First-principles data

* gaseous ZnEt(NHtBu), name: (tert-butylamido)(ethyl)zinc: ωB97X-D3(BJ) Zn partial atomic charge (Hirshfeld) 0.48 e, net Hirshfeld charge on the Et ligand -0.22 e, Hirshfeld charge on the tert-butylamido ligand -0.26 e
* gaseous Zn(OtBu)⁻, singlet, anion of: (tert-butoxo)zinc: ωB97X-D3(BJ) Zn partial atomic charge (Hirshfeld) -0.35 e, t-butoxide ligand charge (Hirshfeld) -0.66 e
* gaseous ZnEt2(NMe3), name: diethyl(trimethylamine)zinc: ωB97X-D3(BJ) Zn partial atomic charge (Hirshfeld) 0.41 e, net charge on each ethyl moiety from Hirshfeld population analysis -0.29 e, Hirshfeld charge on the trimethylamine ligand 0.18 e
* gaseous ZnMe(SH)⁻, doublet, anion of: methyl(sulfanyl)zinc: ωB97X-D3(BJ) Zn partial atomic charge (Hirshfeld) -0.07 e, sum of Hirshfeld atomic charges over the CH3 ligand -0.42 e, q_Hirshfeld(SH) -0.51 e, Zn Hirshfeld spin population 0.73, sum of Hirshfeld atomic spin populations over the methyl ligand 0.15, Hirshfeld spin population on the sulfanyl ligand 0.11
* gaseous ZnEt2(OH2)⁺, doublet, cation of: aquadiethylzinc: ωB97X-D3(BJ) Zn partial atomic charge (Hirshfeld) 0.55 e, least positive Hirshfeld charge on one ethyl ligand 0.00 e, most positive Hirshfeld charge on one ethyl ligand 0.20 e, Hirshfeld charge on the aqua ligand 0.26 e, Zn Hirshfeld spin population 0.10, lowest Hirshfeld spin population on one ethyl ligand 0.25
* gaseous ZnEt(SMe)⁺, doublet, cation of: ethyl(methanethiolato)zinc: ωB97X-D3(BJ) Zn partial atomic charge (Hirshfeld) 0.58 e, net Hirshfeld charge on the Et ligand -0.04 e, Hirshfeld charge on the methanethiolato ligand 0.46 e, Zn Hirshfeld spin population 0.04, ethyl ligand spin population from Hirshfeld analysis -0.01, Hirshfeld spin population on the methanethiolato ligand 0.97
* gaseous Zn(Me-amd), name: (N,N'-dimethylacetamidinato)zinc: ωB97X-D3(BJ) Zn partial atomic charge (Hirshfeld) 0.24 e, Hirshfeld charge on the N,N'-dimethylacetamidinato ligand -0.24 e, Zn Hirshfeld spin population 0.85, Hirshfeld spin population on the N,N'-dimethylacetamidinato ligand 0.15
* gaseous Zn(SiCl3)Cl⁻, doublet, anion of: chloro(trichlorosilyl)zinc: ωB97X-D3(BJ) Zn partial atomic charge (Hirshfeld) 0.04 e, Hirshfeld charge on the trichlorosilyl ligand -0.56 e, Hirshfeld charge q of the Cl atom bonded only to the central Zn -0.48 e, Zn Hirshfeld spin population 0.70, Hirshfeld spin population on the trichlorosilyl ligand 0.23, Hirshfeld spin population of the monatomic Cl ligand on the central Zn 0.07
* gaseous ZnCl2(CO)⁺, doublet, cation of: carbonyldichlorozinc: ωB97X-D3(BJ) Zn partial atomic charge (Hirshfeld) 0.65 e, partial charge per Cl atom (Hirshfeld) 0.01 e, charge on the carbonyl ligand from Hirshfeld population analysis 0.34 e, Zn Hirshfeld spin population 0.01, integrated spin density on each Cl atom (Hirshfeld partitioning) 0.50, Hirshfeld spin population of the CO ligand 0.00
* gaseous Zn(NHtBu)2, name: bis(tert-butylamido)zinc: ωB97X-D3(BJ) Zn partial atomic charge (Hirshfeld) 0.50 e, Hirshfeld charge on each tert-butylamido ligand -0.25 e
* gaseous ZnMe(SMe)⁻, doublet, anion of: (methanethiolato)(methyl)zinc: ωB97X-D3(BJ) (remark: the ion is at best metastable) Zn partial atomic charge (Hirshfeld) -0.06 e, sum of Hirshfeld atomic charges over the CH3 ligand -0.42 e, Hirshfeld charge on the methanethiolato ligand -0.52 e, Zn Hirshfeld spin population 0.76, sum of Hirshfeld atomic spin populations over the methyl ligand 0.15, Hirshfeld spin population on the methanethiolato ligand 0.10
* gaseous ZnEt2(AsH3)⁺, doublet, cation of: (arsine)diethylzinc: ωB97X-D3(BJ) Zn partial atomic charge (Hirshfeld) 0.48 e, least positive Hirshfeld charge on one ethyl ligand -0.07 e, most positive Hirshfeld charge on one ethyl ligand 0.19 e, Hirshfeld charge on the arsine ligand 0.41 e, Zn Hirshfeld spin population 0.12, lowest Hirshfeld spin population on one ethyl ligand 0.15
* gaseous ZnEt(vinyl), name: ethyl(vinyl)zinc: ωB97X-D3(BJ) Zn partial atomic charge (Hirshfeld) 0.48 e, net Hirshfeld charge on the Et ligand -0.23 e, Hirshfeld charge on the vinyl group -0.26 e
* gaseous ZnMe(hfac), name: (hexafluoroacetylacetonato)(methyl)zinc: ωB97X-D3(BJ) Zn partial atomic charge (Hirshfeld) 0.54 e, sum of Hirshfeld atomic charges over the CH3 ligand -0.20 e, Hirshfeld charge on the hexafluoroacetylacetonato ligand -0.34 e
* gaseous ZnFBr, name: bromofluorozinc: ωB97X-D3(BJ) Zn partial atomic charge (Hirshfeld) 0.60 e, F partial atomic charge (Hirshfeld) -0.37 e, Br partial atomic charge (Hirshfeld) -0.24 e
* gaseous Zn(CF3)2⁻, doublet, anion of: bis(trifluoromethyl)zinc: ωB97X-D3(BJ) Zn partial atomic charge (Hirshfeld) 0.03 e, Hirshfeld charge on each trifluoromethyl ligand -0.52 e, Zn Hirshfeld spin population 0.78, Hirshfeld spin population on each trifluoromethyl ligand 0.11
* gaseous ZnS⁻, doublet, anion of: zinc monosulfide: ωB97X-D3(BJ) Zn partial atomic charge (Hirshfeld) -0.17 e, S partial atomic charge (Hirshfeld) -0.83 e, Zn Hirshfeld spin population 0.74, S Hirshfeld spin population 0.26
* gaseous ZnMe2(NCMe)⁺, doublet, cation of: (acetonitrile)dimethylzinc: ωB97X-D3(BJ) Zn partial atomic charge (Hirshfeld) 0.58 e, lowest net Hirshfeld charge of an individual CH₃ ligand -0.07 e, most positive methyl ligand charge (Hirshfeld) 0.15 e, Hirshfeld charge on the acetonitrile ligand 0.34 e, Zn Hirshfeld spin population 0.13, min. Hirshfeld spin pop., single CH3 ligand 0.18
* gaseous ZnH(NMe2)⁻, doublet, anion of: (dimethylamido)hydridozinc: ωB97X-D3(BJ) (remark: the ion is at best metastable) Zn partial atomic charge (Hirshfeld) -0.15 e, Hirshfeld charge q of the H atom bonded only to the central Zn -0.26 e, Hirshfeld charge on the NMe2 ligand -0.59 e, Zn Hirshfeld spin population 0.77, Hirshfeld spin population of the monatomic H ligand on the central Zn 0.08, Hirshfeld spin population on the dimethylamido ligand 0.15
* gaseous ZnH(OEt)⁻, doublet, anion of: ethoxohydridozinc: ωB97X-D3(BJ) (remark: the ion is at best metastable) Zn partial atomic charge (Hirshfeld) -0.12 e, Hirshfeld charge q of the H atom bonded only to the central Zn -0.26 e, Hirshfeld charge on the ethoxy ligand -0.62 e, Zn Hirshfeld spin population 0.74, Hirshfeld spin population of the monatomic H ligand on the central Zn 0.10, OEt Hirshfeld spin population 0.15
* gaseous ZnEt2(SMe2)⁻, doublet, in loosely held pieces, anion of: (dimethyl sulfide)diethylzinc: ωB97X-D3(BJ) (remark: more diffuse functions might bind the anion more; the ion is at best metastable) Zn partial atomic charge (Hirshfeld) 0.02 e, Zn Hirshfeld spin population 0.61
* gaseous ZnH(OH)⁺, doublet, cation of: hydrido(hydroxo)zinc: ωB97X-D3(BJ) Zn partial atomic charge (Hirshfeld) 0.72 e, Hirshfeld charge q of the H atom bonded only to the central Zn -0.03 e, net Hirshfeld charge of the hydroxide ligand 0.31 e, Zn Hirshfeld spin population 0.03, Hirshfeld spin population of the monatomic H ligand on the central Zn -0.01, Hirshfeld spin population on the hydroxo ligand 0.97
* gaseous ZnH(NHtBu), name: (tert-butylamido)hydridozinc: ωB97X-D3(BJ) Zn partial atomic charge (Hirshfeld) 0.41 e, Hirshfeld charge q of the H atom bonded only to the central Zn -0.17 e, Hirshfeld charge on the tert-butylamido ligand -0.25 e
* gaseous ZnCp⁻, singlet, anion of: (cyclopentadienyl)zinc: ωB97X-D3(BJ) Zn partial atomic charge (Hirshfeld) -0.20 e, Hirshfeld charge on the Cp ligand -0.80 e
* gaseous ZnCl2(NHMe2), name: dichloro(dimethylamine)zinc: ωB97X-D3(BJ) Zn partial atomic charge (Hirshfeld) 0.46 e, partial charge per Cl atom (Hirshfeld) -0.37 e, Hirshfeld charge on the dimethylamine ligand 0.26 e
* gaseous ZnMe(OMe)⁻, doublet, anion of: methoxo(methyl)zinc: ωB97X-D3(BJ) (remark: the ion is at best metastable) Zn partial atomic charge (Hirshfeld) 0.03 e, sum of Hirshfeld atomic charges over the CH3 ligand -0.43 e, sum of Hirshfeld atomic charges over the OCH3 ligand -0.60 e, Zn Hirshfeld spin population 0.68, sum of Hirshfeld atomic spin populations over the methyl ligand 0.17, Hirshfeld spin pop. on OMe 0.14
* gaseous ZnEt(OtBu)⁺, doublet, cation of: (tert-butoxo)(ethyl)zinc: ωB97X-D3(BJ) Zn partial atomic charge (Hirshfeld) 0.63 e, net Hirshfeld charge on the Et ligand -0.05 e, t-butoxide ligand charge (Hirshfeld) 0.41 e, Zn Hirshfeld spin population 0.03, ethyl ligand spin population from Hirshfeld analysis 0.00, Hirshfeld spin population of the tert-butoxy group 0.98
* gaseous ZnMe(OH)⁻, doublet, anion of: hydroxo(methyl)zinc: ωB97X-D3(BJ) (remark: more diffuse functions might bind the anion more; the ion is at best metastable) Zn partial atomic charge (Hirshfeld) -0.04 e, sum of Hirshfeld atomic charges over the CH3 ligand -0.47 e, net Hirshfeld charge of the hydroxide ligand -0.48 e, Zn Hirshfeld spin population 0.65, sum of Hirshfeld atomic spin populations over the methyl ligand 0.23, Hirshfeld spin population on the hydroxo ligand 0.12
* gaseous ZnCl2(CO), name: carbonyldichlorozinc: ωB97X-D3(BJ) Zn partial atomic charge (Hirshfeld) 0.50 e, partial charge per Cl atom (Hirshfeld) -0.31 e, charge on the carbonyl ligand from Hirshfeld population analysis 0.12 e
* gaseous Zn(allyl)2, name: bis(allyl)zinc: ωB97X-D3(BJ) Zn partial atomic charge (Hirshfeld) 0.50 e, Hirshfeld charge on each allyl ligand -0.25 e
* gaseous ZnCl(OCH2CF3), name: chloro(2,2,2-trifluoroethoxo)zinc: ωB97X-D3(BJ) Zn partial atomic charge (Hirshfeld) 0.59 e, Cl partial atomic charge (Hirshfeld) -0.29 e, Hirshfeld charge on the 2,2,2-trifluoroethoxo ligand -0.31 e
* gaseous ZnCl(NMe2), name: chloro(dimethylamido)zinc: ωB97X-D3(BJ) Zn partial atomic charge (Hirshfeld) 0.56 e, Cl partial atomic charge (Hirshfeld) -0.31 e, Hirshfeld charge on the NMe2 ligand -0.25 e